{"compound": "gaseous Ru(iPrCp)⁻", "system": "triplet, anion of: (isopropylcyclopentadienyl)ruthenium", "method": "PBE0-D3(BJ)//ωB97X-D3(BJ)", "remark": "a ground state's spin is unsure", "ΔE_elec (quintet − triplet) [eV]": 0.01}
{"compound": "reduced-density amorphous InGaZnO₄ (ρ = 4.75 g cm⁻³)", "system": "O atom (of a hydroxyl; neighbours Zn at 1.90 Å (which has 4 O), In at 2.15 Å (5 O); H at 0.989 Å; 0.99 Å from the defect) at interstitial H (charge -1; as a hydroxyl; nearest metals Zn at 2.6 Å, In at 2.8 Å, In at 2.8 Å, Zn at 2.9 Å and Zn at 3.1 Å)", "method": "LAK ΔSCF on r²SCAN geometries", "remark": "a learned potential made the glass; it may ionize in a larger cell; metals trap two of the electrons, and in HSE06 such forms are almost never as stable as charge +1; without the cell's charged background, about 0.2 eV higher per unit of positive charge", "EB(O 1s) − ⟨EB(O 1s, defect-free film)⟩ [eV]": 0.16}